DFT results

Crystal & Space group & System & Theory & Remark & Result \\
\hline
Bi4Se7Si & P-3m1, trigonal & interstitial P atom (P_i) & a hydrogen-like model (on r²SCAN+rVV10's band mass) & a hydrogen-like estimate & donor ionisation energy (E_C − E_D) 0.00 eV \\
B9MgN & R-3m, rhombohedral & Fe incorporated on the B sublattice (Fe_B) & r²SCAN, against HSE06's band edges & - & donor ionisation energy (E_C − E_D) 1.20 eV; acceptor ionization energy 1.87 eV; min(E_T − E_V, E_C − E_T) for the deepest defect level 1.17 eV; defect emission peak energy 0.81 eV \\
BaMgO2 & P3121, trigonal & interstitial Ni atom (Ni_i) & r²SCAN, against HSE06's band edges & - & donor ionisation energy (E_C − E_D) 1.75 eV; min(E_T − E_V, E_C − E_T) for the deepest defect level 1.92 eV \\
SrIn2O4 & Pnma & Ru on In's site & r²SCAN, against HSE06's band edges & - & donor ionisation energy (E_C − E_D) 0.73 eV; min(E_T − E_V, E_C − E_T) for the deepest defect level 1.66 eV \\
polar orthorhombic O2Zr & - & interstitial C atom (C_i) & r²SCAN, against HSE06's band edges & - & donor ionisation energy (E_C − E_D) 2.32 eV; acceptor ionization energy 3.34 eV \\
ordered Mg0.2Hg0.8S & I-4m2, tetragonal & interstitial As atom (As_i) & a hydrogen-like model (on r²SCAN+rVV10's band mass) & a hydrogen-like estimate & donor ionisation energy (E_C − E_D) 0.01 eV; min(E_T − E_V, E_C − E_T) for the deepest defect level 0.01 eV \\
alpha-O7V2Zn2 & C2/c, monoclinic & Mo incorporated on the vanadium sublattice (Mo_V) & r²SCAN, against HSE06's band edges & - & donor ionisation energy (E_C − E_D) 0.88 eV; min(E_T − E_V, E_C − E_T) for the deepest defect level 0.88 eV \\
BiIn3S4 & Cc, monoclinic & interstitial Au atom (Au_i) & a hydrogen-like model (on r²SCAN+rVV10's band mass) & a hydrogen-like estimate & donor ionisation energy (E_C − E_D) 0.01 eV \\
CaIrO3-type GeMgO3 & - & interstitial Na atom (Na_i) & r²SCAN, against HSE06's band edges & - & donor ionisation energy (E_C − E_D) 0.26 eV; min(E_T − E_V, E_C − E_T) for the deepest defect level 0.26 eV \\
1T-TiS2 & P-3m1 & interstitial Cu & a hydrogen-like model (on r²SCAN+rVV10's band mass) & a hydrogen-like estimate & donor ionisation energy (E_C − E_D) 0.00 eV; min(E_T − E_V, E_C − E_T) for the deepest defect level 0.00 eV \\
Bi2Se2S & Pnma & Cl on S's site & r²SCAN+rVV10, against HSE06's band edges & - & donor ionisation energy (E_C − E_D) 0.04 eV; acceptor ionization energy 1.50 eV; min(E_T − E_V, E_C − E_T) for the deepest defect level 0.04 eV \\
tetragonal CdP2 & - & Ge incorporated on the P sublattice (Ge_P) & r²SCAN, against HSE06's band edges & - & donor ionisation energy (E_C − E_D) 1.83 eV; acceptor ionization energy 0.78 eV; min(E_T − E_V, E_C − E_T) for the deepest defect level 0.78 eV \\
Cu6S8Se4Sn3Zn3 & Cm, monoclinic & interstitial Ni atom (Ni_i) & r²SCAN, against HSE06's band edges & - & donor ionisation energy (E_C − E_D) 0.45 eV; min(E_T − E_V, E_C − E_T) for the deepest defect level 0.45 eV \\
O16P3VZn6 & P1, triclinic & Mo incorporated on the vanadium sublattice (Mo_V) & r²SCAN, against HSE06's band edges & - & donor ionisation energy (E_C − E_D) 1.27 eV; acceptor ionization energy 4.96 eV; min(E_T − E_V, E_C − E_T) for the deepest defect level 1.27 eV; defect emission peak energy 2.67 eV; classical barrier for nonradiative carrier capture 1.43 eV \\
wurtzite CdSe & P63mc, hexagonal & interstitial N atom (N_i) & r²SCAN, against HSE06's band edges & - & donor ionisation energy (E_C − E_D) 0.61 eV; acceptor ionization energy 1.52 eV; min(E_T − E_V, E_C − E_T) for the deepest defect level 0.61 eV \\
Cu2HgIn2S5 & Cm, monoclinic & Ir incorporated on the Hg sublattice (Ir_Hg) & r²SCAN, against HSE06's band edges & - & donor ionisation energy (E_C − E_D) 0.14 eV; min(E_T − E_V, E_C − E_T) for the deepest defect level 0.24 eV; defect emission peak energy 0.37 eV; classical barrier for nonradiative carrier capture 0.25 eV \\
As2GeSe4 & R-3m, rhombohedral & interstitial Fe atom (Fe_i) & r²SCAN+rVV10, against HSE06's band edges & - & donor ionisation energy (E_C − E_D) 0.32 eV; acceptor ionization energy 0.51 eV; min(E_T − E_V, E_C − E_T) for the deepest defect level 0.32 eV \\
O7P2Si & P63/m, hexagonal & interstitial Br atom (Br_i) & r²SCAN, against HSE06's band edges & - & donor ionisation energy (E_C − E_D) 6.36 eV; acceptor ionization energy 4.01 eV; min(E_T − E_V, E_C − E_T) for the deepest defect level 4.01 eV \\
GeAs4Se7 & P-3m1 & Sb on Ge's site & a hydrogen-like model (on r²SCAN+rVV10's band mass) & a hydrogen-like estimate & donor ionisation energy (E_C − E_D) 0.00 eV; min(E_T − E_V, E_C − E_T) for the deepest defect level 0.00 eV \\
beta-NOTa & - & interstitial Ni atom (Ni_i) & r²SCAN, against HSE06's band edges & - & donor ionisation energy (E_C − E_D) 1.15 eV; min(E_T − E_V, E_C − E_T) for the deepest defect level 1.54 eV \\
BeGeN2 & Pna21, orthorhombic & interstitial C atom (C_i) & r²SCAN, against HSE06's band edges & - & donor ionisation energy (E_C − E_D) 3.09 eV; acceptor ionization energy 3.18 eV; min(E_T − E_V, E_C − E_T) for the deepest defect level 1.94 eV \\
Zn2Ga2O5 & R3m & interstitial Cu & a hydrogen-like model (on r²SCAN's band mass) & a hydrogen-like estimate & donor ionisation energy (E_C − E_D) 0.02 eV \\
beta-BiO4Ta & - & interstitial Na atom (Na_i) & a hydrogen-like model (on r²SCAN's band mass) & a hydrogen-like estimate & donor ionisation energy (E_C − E_D) 0.01 eV; min(E_T − E_V, E_C − E_T) for the deepest defect level 0.01 eV \\
3C-CSi & F-43m, cubic & Cr incorporated on the Si sublattice (Cr_Si) & r²SCAN, against HSE06's band edges & - & donor ionisation energy (E_C − E_D) 1.64 eV; min(E_T − E_V, E_C − E_T) for the deepest defect level 0.59 eV \\
AsMgPSn & I212121, orthorhombic & Ga incorporated on the Sn sublattice (Ga_Sn) & r²SCAN+rVV10, against HSE06's band edges & - & donor ionisation energy (E_C − E_D) 1.60 eV; acceptor ionization energy 0.11 eV; min(E_T − E_V, E_C − E_T) for the deepest defect level 0.11 eV \\
K2NiF4-type O4Sr2Ti & - & vanadium incorporated on the Ti sublattice & r²SCAN, against HSE06's band edges & - & donor ionisation energy (E_C − E_D) 1.21 eV; acceptor ionization energy 3.10 eV; min(E_T − E_V, E_C − E_T) for the deepest defect level 1.21 eV \\
O11Sn4Sr4 & P1, triclinic & interstitial Li atom (Li_i) & r²SCAN, against HSE06's band edges & - & donor ionisation energy (E_C − E_D) 0.65 eV; acceptor ionization energy 1.43 eV; min(E_T − E_V, E_C − E_T) for the deepest defect level 0.65 eV \\
tetragonal SiS2 & I-42d & Cr on Si's site & r²SCAN, against HSE06's band edges & - & donor ionisation energy (E_C − E_D) 3.41 eV; energy depth of the deepest Cr-related level 2.09 eV; acceptor ionization energy 2.12 eV \\
Ba6Ge2O & P21/c, monoclinic & interstitial Cl atom (Cl_i) & a hydrogen-like model (on r²SCAN's band mass) & a hydrogen-like estimate & donor ionisation energy (E_C − E_D) 0.01 eV; min(E_T − E_V, E_C − E_T) for the deepest defect level 0.01 eV \\
ordered GeSe0.25S0.75 & P-1, triclinic & Al incorporated on the Ge sublattice (Al_Ge) & r²SCAN+rVV10, against HSE06's band edges & - & donor ionisation energy (E_C − E_D) 0.94 eV; acceptor ionization energy 0.86 eV; min(E_T − E_V, E_C − E_T) for the deepest defect level 0.77 eV \\
BeMgP4Sn2 & I-4, tetragonal & interstitial Cl atom (Cl_i) & r²SCAN, against HSE06's band edges & - & donor ionisation energy (E_C − E_D) 0.88 eV; acceptor ionization energy 1.85 eV; min(E_T − E_V, E_C − E_T) for the deepest defect level 0.88 eV \\
In4P4SZn & R3m, rhombohedral & interstitial Al atom (Al_i) & a hydrogen-like model (on r²SCAN's band mass) & a hydrogen-like estimate & donor ionisation energy (E_C − E_D) 0.01 eV \\